{"compound": "trigonal HfTa5C6", "space_group": "#164", "system": "W(Hf), on 1 of 4 sublattice sites", "method": "TM", "remark": "doubtful: it includes the strain energy of another functional's geometry", "substitution energy [eV]": 2.6}
{"compound": "monoclinic Mo2S2SeTe", "space_group": "#6", "system": "2D sheet, 3 ML", "method": "rVV10", "remark": "doubtful", "valence band maximum below the vacuum level [eV]": 4.1}
{"compound": "TaPtSe5", "space_group": "Cmcm", "system": "sheet, 2 layers", "method": "N12-SX", "workfunction [eV]": 5.5}
{"compound": "Sc5Se4", "space_group": "I4/m", "method": "DFT (r2SCAN)", "DOS near E_F (about ±0.4 eV) [states/eV per atom]": 0.807}
{"compound": "orthorhombic CoPd2Ni5", "space_group": "#71", "method": "EAM (force field)", "lowest zone-centre optic mode frequency (negative when imaginary) [1/cm]": 69.83}
{"compound": "cubic antiperovskite Na3TeH", "system": "As(Te), on 1 of 8 sublattice sites", "method": "DFT (LDA)", "computed max. energy gap near E_F [eV]": 1.852, "computed occupied-unoccupied gap [eV]": 0.000}
{"compound": "monoclinic ZnGePAs (010)", "space_group": "#9", "system": "3.9 Å thin film", "method": "hybrid DFT (HSE06)", "average nearest-neighbor distance [Å]": 2.282, "separation of the film's two opposite outermost atomic planes [Å]": 2.659, "min. internuclear distance [Å]": 2.230}
{"compound": "PdAuAgCu", "space_group": "P4mm", "method": "EAM (force field)", "remark": "doubtful: it relaxed to a cell whose proportions differ from the given one's by over 8%", "lowest zone-centre optic mode frequency (negative when imaginary) [1/cm]": 74.12}